Simulation summary

The (001) surface of ZrNb in P21/m (17.0 Å film) was studied in PBEsol, where its mean NN distance equals 2.793 Å, its slab thickness d between the centres of the outermost atoms equals 15.15 Å and its separation of the closest pair of atoms equals 2.726 Å. The (001) face of rock-salt zirconium(III) nitride in Fm-3m (6.8 Å thick film) was studied in PBE, where its vacuum work function equals 2.28 eV. When ZrN (Fm-3m) is measured, the work function is 3.9 eV. TiNbC2 in P4/mmm was studied in PBEsol, where its density of states N(E) averaged over approximately EF ± 0.4 eV equals 0.307 states/eV per atom. ordered Ga0.2Al0.8P in I-4 was studied in PBE+D3(BJ) (remark: doubtful: it includes the strain energy of another functional's geometry), where its ΔEf equals -0.59 eV per atom. The (100) face of AuCd-type MoIr (13.4 Å thick film) was studied in PBE, where its vacuum work function equals 4.78 eV. Within PBE, the (11-20) face of AgSnTeSe in R3m (4.2 Å thick film) is found to have a mean NN distance of 2.691 Å, a slab thickness d between the centres of the outermost atoms of 2.326 Å and a separation of the closest pair of atoms of 2.647 Å. Gallium substituting for zinc in Cd3ZnS2Te2 in Cmm2 (site fraction 1/4) was studied in r2SCAN, where its ΔE_sub equals 1.19 eV. Within r2SCAN+D4, the (10-10) face of MgCd2Zn3O6 in P31m (10.2 Å thick film) (remark: doubtful: it includes the strain energy of another functional's geometry) is found to have a surface energy σ of 1.08 J/m^2.